crystal & case & method & remark & segregation energy from the film's middle (negative if favorable) [eV per Zr] \\
\hline
a free-standing (001) film of 6 cation layers cut from polar orthorhombic (Pca21) HfO2 & polar axis c, 1×2 cell, with 2 × (OH⁻ added on the positive face and H⁺ added on the negative face), doped with 1 Zr for Hf per 52 Å² cell, dopants in the outermost cation layer at the polarization's positive face & PBEsol on r2SCAN+rVV10 geometries & the same calculation in r2SCAN+rVV10 missed its lab check & -0.077 \\